[r²SCAN+SOC] (11-20) PtSeTe surface (P3m1), 5.9 Å film: calculated bandgap = 0.00 eV
[HISS+SOC] barium strontium platinum silicide BaSrPtSi, (11-20) film, about 11 Å thick (on the ordered crystal's own axes), with La for the outermost Ba: calculated bandgap = 0.00 eV